LAK on r2SCAN geometries gives an O atom (bonded to 2 In and 1 Zn; 2.53 Å from the defect) at interstitial H (charge +1; as a hydroxyl; nearest metals Zn at 2.4 Å, Ga at 2.4 Å, In at 2.6 Å, In at 2.6 Å and In at 2.7 Å) in non-crystalline In–Ga–Zn oxide with [In]:[Ga]:[Zn] = 1:2:1 (remark: such values missed their lab check; a learned potential made the glass) a quadrupole coupling C_Q of ¹⁷O of 4.25 MHz.